Q: What does r²SCAN give for a Nb substitutional on Ti in tetragonal TiTaC2 [P4/mmm] (1 in 8)?
A: The substitution energy is 0.87 eV.

Task: estimate the mBJ result for a neutral Hf-on-Sn antisite in HfSnO4 [Cmmm] (24-atom cell).
Answer: computed widest gap near the Fermi level 3.935 eV and computed gap between filled and empty levels 3.935 eV